First-principles data

When amorphous In77Zn13Ge10 oxide is calculated with r2SCAN+rVV10 (remark: a learned potential made the glass), the average BEC of Ge is 3.52 e, the average BEC of In is 3.24 e, the average BEC of O is -2.11 e and the average BEC of Zn is 2.16 e.